NbTiSi₄ in No. 38 | MS2 (remark: doubtful: it includes the strain energy of another functional's geometry) | enthalpy of formation: -0.36 eV atom⁻¹